Computed values

Au1 Ca2 Pd3 Si4 [C222, no. 21] by DFT (PBE) -> E_form -0.7 eV per atom